Computed values

* SmCo2P2 (space group I4/mmm, no. 139): r2SCAN ρ$_{calc}$ 7.67 g/cc, energy above the convex hull of competing phases -15 meV per atom, D(E$_F$) 0.32 per eV per atom
* CaNiGe2 (space group Cmcm): r2SCAN ρ$_{calc}$ 5.56 g/cc, energy above the convex hull of competing phases -12 meV per atom, cohesive energy E$_c$ 4.19 eV atom⁻¹, D(E$_F$) 0.42 per eV per atom
* Bi$_2$InS$_4$ (space group R$\bar{3}$m): r2SCAN+rVV10 ρ$_{calc}$ 6.26 g/cc, energy above the convex hull of competing phases 125 meV per atom, cohesive energy E$_c$ 3.29 eV atom⁻¹, D(E$_F$) 0.67 per eV per atom
* Hf$_2$CuGa$_3$ (space group P3m1): r2SCAN ρ$_{calc}$ 10.64 g/cc, energy above the convex hull of competing phases 36 meV per atom, cohesive energy E$_c$ 4.64 eV atom⁻¹, D(E$_F$) 0.29 per eV per atom
* Y3GaTe2 (space group C2/m): r2SCAN ρ$_{calc}$ 5.72 g/cc, energy above the convex hull of competing phases 13 meV per atom, cohesive energy E$_c$ 4.62 eV atom⁻¹, D(E$_F$) 0.22 per eV per atom
* Sc$_3$AsS$_2$ (space group Immm): r2SCAN ρ$_{calc}$ 4.06 g/cc, energy above the convex hull of competing phases 6 meV per atom, D(E$_F$) 0.46 per eV per atom
* K$_2$Nb$_5$O$_9$ (space group P4/mmm): r2SCAN ρ$_{calc}$ 5.52 g/cc, energy above the convex hull of competing phases 12 meV per atom, cohesive energy E$_c$ 6.28 eV atom⁻¹, D(E$_F$) 0.23 per eV per atom
* Mg$_2$Ge$_3$O$_8$ (space group C2/m): r2SCAN+rVV10 ρ$_{calc}$ 4.91 g/cc, energy above the convex hull of competing phases 39 meV per atom, cohesive energy E$_c$ 5.22 eV atom⁻¹
* MgInCrS$_4$ (space group Imma): r2SCAN ρ$_{calc}$ 3.67 g/cc, energy above the convex hull of competing phases 24 meV per atom, cohesive energy E$_c$ 3.90 eV atom⁻¹
* BiO(PO4) (space group P212121): r2SCAN ρ$_{calc}$ 5.18 g/cc, energy above the convex hull of competing phases 249 meV per atom, cohesive energy E$_c$ 4.38 eV atom⁻¹
* BaLaNb$_2$O$_6$ (space group Cmmm): r2SCAN ρ$_{calc}$ 6.82 g/cc, energy above the convex hull of competing phases 123 meV per atom, cohesive energy E$_c$ 6.64 eV atom⁻¹, D(E$_F$) 0.29 per eV per atom
* SrAl$_9$ZrO$_{15}$(BO$_3$) (space group P6$_3$): r2SCAN ρ$_{calc}$ 4.25 g/cc, energy above the convex hull of competing phases -2 meV per atom, cohesive energy E$_c$ 6.56 eV atom⁻¹